Calculated properties

| Compound | Space group | Functional | Volumetric mass density [g/cm³] | E$_{compound}$ − E$_{competing}$ phases [meV atom⁻¹] | Crystal binding energy relative to isolated atoms [eV/atom] | Density of states at the Fermi level [per eV per atom] |
|---|---|---|---|---|---|---|
| InMgN | P4/nmm, #129 | r2SCAN meta-GGA | 4.69 | 27 | 3.47 | 0.12 |